Ru2Rh (space group R32)
functional: HSE06
average volume per atom: 13 Å^3/atom

BaMoF6 (space group R-3m)
functional: MACE-MPA-0 (machine-learned potential)
remark: doubtful: the cell is unstable against strain in DFT
C44: 13.21 GPa
polycrystalline Poisson's ratio ν (Hill average): 0.326
aggregate compressional wave velocity V_P: 3.816 km/s
aggregate shear-wave velocity V_S: 1.940 km/s
θ_D from elastic constants: 255.7 K